Simulation summary

Q: What does DD-PBE0 on HSE06 geometries give for Li incorporated on the Ga sublattice paired with Ge incorporated on the Ga sublattice (Li_{Ga}–Ge_{Ga}) in gallium nitride (GaN) (charge +1, spin 1, about C1 symmetry, nucleus: Li with 4 N at 1.92 to 2.33 Å, part of the defect, 2.33 Å from the atom with the most spin)?
A: The isotropic ⁷Li hyperfine coupling a is -4.41 MHz, the axial ⁷Li hyperfine coupling b (A∥ = a + 2b) is -1.45 MHz, the quadrupole coupling eQVzz/h of ⁷Li is 0.35 MHz and the net spin on the atom (in its Voronoi cell) is 0.061 electrons.